Compound  Symmetry  Case  Functional  Remark  Result  observed
rocksalt yttrium monosulphide  Fm-3m  (001) slab, 8.2 Å film  mBEEF  -  calculated VBM–CBM gap 0.00 eV  bulk YS (Fm-3m): band gap = 0 eV (a metal, no gap)
Al2 Cs2 O7 Sb2  P-3m1  barium-on-cesium substitution, 1 in 6  revM11  -  calculated widest DOS gap near the Fermi level E_F 5.092 eV; maximum spin magnetic moment on a single atom 0.080 μB  -
Ti2Rh4Ni2B  I4/mmm  (101) surface, 13.2 Å film  DFT-PBEsol  -  surface formation energy 2.49 J/m2  -
Sc6 Se8 Zr1  I4/mmm  neutral zirconium self-interstitial, 30-atom cell  DFT-r2SCAN  -  largest atomic shift in the host crystal 3.693 Å  -
Cd2 Hg1 Te4 Zn1  P-42m  -  vdW-DF-C09  doubtful: it includes the strain energy of another functional's geometry  formation energy referenced to the P-43m phases of ZnHg3Te4 and ZnCd3Te4 -0.417 meV per atom  -
Sn5Ge5Si2  Pm  Al substituting for Ge (next to 2 Ge and 2 Sn), 1 in 10  DFT-r2SCAN  -  density of states N(E) averaged over approximately E_F ± 0.4 eV 0.152 states/eV per atom  -
Au1 In4 Pd1 Sr2  Amm2  (010) slab, 4.6 Å film  DFT-r2SCAN  -  vacuum work function 3.32 eV  -
Bi1 Nb1 Ti1 Zr5  Amm2  -  DFT-r2SCAN  -  bulk modulus B_0 100 GPa  -